First-principles data

Q: What does r2SCAN+U give for monoclinic titanium vanadium oxide TiV₂O₆ (space group Cm, monoclinic)?
A: The net magnetic moment μ is 0.0 μ_B/atom.

Q: What does DFT-r2SCAN give for tetragonal barium gadolinium scandium oxide BaGd₂Sc₂O₇ (space group P4₂/mnm, tetragonal)?
A: The net magnetic moment μ is 0.0 μ_B/atom.